Calculated properties

Compound & Space group & System & Functional & Remark & Result \\
\hline
CrRhTe & F-43m & - & PBEsol & - & formation energy per atom 0.0 eV per atom \\
K$_2$LiCoF$_6$ & C2/m & - & r2SCAN+U & - & formation energy per atom -2.8 eV per atom \\
La3Cu3As4 & C2/m & - & r²SCAN & - & net magnetic moment μ 0.0 μB per atom \\
RaFeO$_3$ & P6$_3$mc & - & r2SCAN+U & - & formation energy per atom -2.1 eV per atom \\
Mg2Ni4GaSn & P4/mmm & - & r²SCAN & - & ρ$_{calc}$ 7.30 g cm⁻³; energy of cohesion 3.77 eV per atom; DOS at the Fermi level 0.52 per eV per atom \\
ZrIn & R$\bar{3}$m & treated as non-magnetic & r²SCAN & - & ρ$_{calc}$ 7.72 g cm⁻³; energy of cohesion 4.38 eV per atom; DOS at the Fermi level 0.434 per eV per atom \\
barium monoferrite (BaFe$_2$O$_4$) & Pmna & - & r2SCAN linear response & - & linear-response magnon bandwidth W 158 meV; paramagnetic Curie temperature θ$_p$ from linear-response theory -1312 K; magnon velocity from linear response 51.8 km/s \\
gadolinium oxyselenide (Gd$_2$O$_2$Se) & P$\bar{3}$m1 & - & r²SCAN & - & maximum local moment m$_{max}$ 6.86 μ_B; spontaneous magnetization 0.00 T; energetic preference for ferromagnetism over the lowest-lying alternative ordering -5 meV per magnetic atom \\
Zr2BrCl5 & Amm2 & - & r2SCAN+rVV10 & - & formation energy per atom -2.0 eV per atom \\
LiGd4Zn & P4/mmm & - & PBE & - & V/N 28 Å3/atom \\
K$_2$Cd$_3$Cl$_8$ & R$\bar{3}$m & - & HSE06 & - & computed energy band gap 5.1 eV \\
Gd$_2$NiSb$_4$ & P$\bar{4}$m2 & - & r2SCAN+rVV10 & - & ρ$_{calc}$ 8.18 g cm⁻³; E$_{hull}$ (compound itself excluded from the hull) 14 meV per atom; energy of cohesion 4.37 eV per atom; DOS at the Fermi level 0.43 per eV per atom \\
ZnMn4O5 & P3m1 & - & r2SCAN+U & - & formation energy per atom -1.9 eV per atom \\
KCoO$_2$ & P4/nmm & - & r2SCAN+U & the magnetic order is undecided & maximum local moment m$_{max}$ 2.68 μ_B; spontaneous magnetization 0.00 T \\
calcium scandate (CaSc$_2$O$_4$) & Cmcm & gap: HSE06, wavelength: 589, thickness: 500 & r2SCAN with independent particles and HSE06's gap, where absorption reaches 1 per μm & by direct transitions alone, 0.55 eV above the indirect gap & photon energy at which the absorption coefficient reaches 1 μm⁻¹ 5.04 eV \\
La$_2$TaN$_3$S & P4/nmm & - & PBE & - & net magnetic moment μ 0.0 μB per atom \\
Sr$_2$FeIrO$_6$ & I4/mmm & - & r²SCAN & - & maximum local moment m$_{max}$ 3.71 μ_B; spontaneous magnetization 0.00 T; magnitude of the spin polarization at the Fermi level 0.0 %; energetic preference for ferromagnetism over the lowest-lying alternative ordering -23 meV per magnetic atom \\
Cs$_2$V$_2$F$_{11}$ & I4/mmm & - & r2SCAN+U & - & V/N 20 Å3/atom \\
Cs$_3$Ba$_2$SbBr$_4$ & R$\bar{3}$m & - & r2SCAN+rVV10 & - & ρ$_{calc}$ 4.14 g cm⁻³; E$_{hull}$ (compound itself excluded from the hull) 40 meV per atom; energy of cohesion 3.48 eV per atom \\
Sc$_2$AlSi$_2$ & P4/mbm & - & r²SCAN & - & net magnetic moment μ 0.0 μB per atom \\
alphaII-vanadium oxyphosphate & - & - & r2SCAN+rVV10 & - & bulk modulus 50 GPa \\
Sm$_3$CBi & Pm$\bar{3}$m & - & r²SCAN & 4f levels left out & computed energy band gap 0.0 eV \\
PrSiB$_3$ & P4/mbm & - & PBE & - & G 91 GPa; Young's modulus E 225 GPa \\
CsRa2Cl5 & I4/mcm & - & r2SCAN+rVV10 & - & net magnetic moment μ 0.0 μB per atom \\